| compound | symmetry | case | theory | frequency below which heat is carried (50%) [cm-1] | frequency below which heat is carried (90%) [cm-1] |
|---|---|---|---|---|---|
| InGeTe3 | R-3, rhombohedral | at 600 K | r²SCAN+rVV10 | 30 | 57 |